DFT results

Crystal  Space group  Case  Theory  Remark  Thermopower at 900 K for a doping level of 1e+18 cm⁻³ [μV/K]  Thermopower at 900 K for a doping level of 1e+19 cm⁻³ [μV/K]  Thermopower at 900 K for a doping level of 1e+20 cm⁻³ [μV/K]  Thermopower at 900 K for a doping level of 1e+21 cm⁻³ [μV/K]
CdHgTe₂  No. 31  holes in the valence band  r2SCAN + SOC  The undoped crystal's own electrons and holes change the coefficient by 10 μV/K or more up to 10¹⁸ per cm³ at 300 K, up to 10¹⁹ at 600 K and up to 10²⁰ at 900 K, and the second set's often at heavier doping and lower temperature too. Those values, of which some even have their sign reversed, hang on the gap, and on giving electrons and holes the same relaxation time. r2SCAN usually makes a gap too narrow. HSE06 gives these bands a gap of 0.45 eV  -89  60  211  77
TaScBa₂S₆  No. 14  holes in the valence band  r2SCAN + SOC  The undoped crystal's own electrons and holes change the coefficient by 10 μV/K or more up to 10¹⁹ per cm³ at 900 K, and the second set's often at heavier doping and lower temperature too. Those values, of which some even have their sign reversed, hang on the gap, and on giving electrons and holes the same relaxation time. r2SCAN usually makes a gap too narrow. HSE06 gives these bands a gap of 1.47 eV  -20  583  413  218
Ga₂Te₃  No. 44  holes in the valence band  r2SCAN + SOC  The undoped crystal's own electrons and holes change the coefficient by 10 μV/K or more up to 10¹⁸ per cm³ at 600 K and up to 10¹⁹ at 900 K, and the second set's often at heavier doping and lower temperature too. Those values, of which some even have their sign reversed, hang on the gap, and on giving electrons and holes the same relaxation time. r2SCAN usually makes a gap too narrow. HSE06 gives these bands a gap of 0.92 eV  -110  177  244  72
Li₂O₂  No. 189  conduction-band electrons  r2SCAN + SOC  -  -821  -623  -425  -233
Pb₃La₅P  No. 193  holes in the valence band  r2SCAN + SOC  The undoped crystal's own electrons and holes change the coefficient by 10 μV/K or more up to 10²⁰ per cm³ at 300 K, up to 10²¹ at 600 K and up to 10²¹ at 900 K, and the second set's often at heavier doping and lower temperature too. Those values, of which some even have their sign reversed, hang on the gap, and on giving electrons and holes the same relaxation time. r2SCAN can close a real gap. HSE06 gives these bands no gap  -37  -36  -28  33
RhGaF₆  No. 148  holes in the valence band  HSE06 + SOC  The holes are so heavy that they may hop rather than move in bands, which the calculation assumes  882  684  485  285
C₈HCsN₄O₂  No. 2  holes in the valence band  HSE06 + SOC  -  764  566  367  164
AlScO₃ perovskite  No. 62  holes in the valence band  HSE06 + SOC  -  751  553  358  182